r2SCAN shifted to the HSE06 gap run on K₃SrF₇ in Cm finished: calculated onset above band gap = 0.17 eV, onset of direct absorption at 10 per μm = 4.70 eV, direct absorption at 589 nm = 0.00 per μm, efficiency of an ideal solar cell 0.5 μm thick by direct absorption = 5.7 %
r2SCAN+rVV10 run on V2SiTe4 in P21/c finished: calculated band gap = 0.84 eV
HSE06 hybrid DFT run on C₁₂H₈AgN₂O₄ in P2₁/c finished: calculated least direct gap = 2.30 eV
r2SCAN meta-GGA run on MnRuGe₄ in I4/mcm finished: nearest neighbours (Ge–Ge) = 2.55 Å, nearest neighbours (Mn–Ru) = 2.60 Å
r2SCAN+U+rVV10 run on TlFeBr4 in Pnna finished: elastic constant (C11) = 29.7 GPa, elastic constant (C12) = 13.6 GPa, elastic constant (C13) = 10.9 GPa, elastic constant (C22) = 20.7 GPa, elastic constant (C23) = 7.9 GPa, elastic constant (C33) = 26.7 GPa
r2SCAN+U run on CuNiTeO₆ in P4₂nm finished: states at Fermi level with spin-orbit coupling = 0.07 per eV per atom
r2SCAN+rVV10 run on Ba₄HgI₅ in Immm finished: energy above hull = 72 meV/atom, cohesive energy = 3.32 eV/atom, density = 4.84 g/cm³, formation energy with spin-orbit coupling = -1.627 eV/atom
r2SCAN meta-GGA run on VCoAl₅ in P4/mmm finished: electrons per atom (filled shells, V 3d) = 4.1, band centre from the Fermi level (filled shells, V 3d) = -1.85 eV, electrons per atom (filled shells, Co 3d) = 8.1, band centre from the Fermi level (filled shells, Co 3d) = -2.16 eV, electrons per atom (filled shells, Al 3p) = 2.2, band centre from the Fermi level (filled shells, Al 3p) = -4.08 eV
r2SCAN meta-GGA run on Y2Pt9Sb in P4/mmm finished: resistivity times mean free path along worst axis = 23.5 ×10⁻¹⁶ Ω m²
r2SCAN meta-GGA run on Sr2Cu6Sb5 in I4/mmm finished: plasma frequency = 3.02 eV, rms Fermi velocity = 5.70 ×10⁵ m/s, resistivity times mean free path = 32.9 ×10⁻¹⁶ Ω m², lowest plasma frequency = 2.47 eV, highest plasma frequency = 3.26 eV, resistivity times mean free path along best axis = 29.0 ×10⁻¹⁶ Ω m²
r2SCAN meta-GGA run on Na₂Sr₃ZrO₆ in C2/m finished: formation energy = -2.82 eV per atom
r2SCAN meta-GGA run on Cu2ZnO4 in I41/amd finished: distance to the next valence band = 0.00 eV
r2SCAN+rVV10 run on ReClF₃ in P-1 finished: quadrupole coupling size (Cl) = 23.9 MHz, highest NQR line (Cl) = 13.4 MHz
r2SCAN meta-GGA run on TaNbCr4 in F-43m finished: reflectance (450 nm) = 65 %, reflectance (550 nm) = 65 %, reflectance (633 nm) = 65 %, reflectance (650 nm) = 64 %
r2SCAN+rVV10 run on AlPSe₃S in P1 finished: distance to the next valence band = 0.48 eV
r2SCAN meta-GGA run on Ba₃AgZn₂ in P4/mmm finished: states at the Fermi level per eV per atom of its element (Ba 5d) = 1.27, states at the Fermi level per eV per atom of its element (Ag 4d) = 0.042, states at the Fermi level per eV per atom of its element (Zn 3d) = 0.008